Computed values

GeSi in P3m1
functional: optB88-vdW
volume: 22.2 A^3/atom